Compound	Symmetry	Case	Theory	Electronic density of states near the Fermi level (within about 0.4 eV) [states/eV per atom]
monoclinic Ag3 In4 Sb1	Pm	Pb substituting for Ag (next to 1 Ag and 6 In), 16.7% Pb	GGA-PBEsol	0.388